r2SCAN predicts that La4PdO7 [C2/m] (-1.5% [100] uniaxial strain) has an orientationally averaged effective hole mass (harmonic average) of 1.995 m_e, a strain energy of 1.876 meV atom⁻¹ and a uniaxial stress σ (positive in tension) of -2.544 GPa.
r2SCAN gives GeSc2S4 [C2/m] (on the lattice of GeIn2S4) an orientationally averaged effective hole mass (harmonic average) of 0.627 m_e.
rVV10 gives C16H11N3 [P-1] (at 2 gigapascals) an orientationally averaged effective hole mass (harmonic average) of 1.664 m_e.
r2SCAN gives CsNaBr2 [P4/nmm] (remark: doubtful) an orientationally averaged effective hole mass (harmonic average) of 1.349 m_e.
rev-vdW-DF2 predicts that In2AlGaSe6 [R3m] (-0.75% uniaxial strain along [11-20]) has an orientationally averaged effective hole mass (harmonic average) of 0.671 m_e, a strain energy of 0.353 meV atom⁻¹ and a uniaxial stress σ (positive in tension) of -0.547 GPa.
vdW-DF3-opt1 predicts that MgCd3SSe3 [P3m1] (under biaxial strain of -4.5% in the (0001) plane, other dimensions fixed) has an orientationally averaged effective hole mass (harmonic average) of 0.277 m_e.
mTASK gives Ge5S2SeTe2 [I4mm] an orientationally averaged effective hole mass (harmonic average) of 0.192 m_e and a median ħω of optical transitions of 2.060 eV.
HSE06 gives Mg2ZrGeO6 [R3] (remark: doubtful) an orientationally averaged effective hole mass (harmonic average) of 2.464 m_e.